Calculated properties

compound & symmetry & case & method & result \\
\hline
rhombohedral Mg$_3$Na$_2$Cl$_8$ & R$\bar{3}$m, #166 & - & the RPA on the volume (on PBEsol's orbitals) & RPA atomic volume 23.06 Å^3/atom \\
hexagonal CoCs$_2$O$_3$ & P$\bar{6}$m2, #187 & - & r²SCAN+U & net spin moment 0.00 μB/atom \\
vacancy-ordered double perovskite PdCs$_2$I$_6$ & - & - & DFT (r2SCAN) & volume 42.5 Å^3/atom \\
Ta2NiB2H & P4/mbm & - & DFT (r2SCAN) & bulk modulus B 284 GPa \\
BiHfO3F & P4/nmm & - & hybrid DFT (HSE06) & volume 12.6 Å^3/atom \\
orthorhombic FeMn$_2$Ca$_3$Ge$_3$ & Cmme, #67 & - & DFT (r2SCAN) & computed minimum direct band gap 0.27 eV \\
NaYPt2As2 & P63/mmc & no spin & DFT (r2SCAN) & shear modulus G 26 GPa; E 70 GPa \\
monoclinic ZrMgCu$_2$O$_4$ & P2/m, #10 & - & r²SCANh & computed E$_g$ 2.89 eV \\
tetragonal MoYBa$_2$O$_6$ & I4/mmm, #139 & - & r²SCAN+U & maximum local magnetic moment 0.51 μB; μ_0M_s 0.00 T; energy of the lowest non-ferromagnetic order relative to the ferromagnetic state -19.3 meV per magnetic atom \\
hexagonal HfAuNaF$_6$ & P$\bar{6}$, #174 & - & DFT (r2SCAN) & net spin moment 0.00 μB/atom \\
orthorhombic MnSr$_2$LiN$_4$ & Cmc2$_1$, #36 & - & DFT (r2SCAN) & volume 13.8 Å^3/atom \\
orthorhombic SnAg$_2$Na$_2$ & Fdd2, #43 & - & DFT (r2SCAN) & volume 25.2 Å^3/atom \\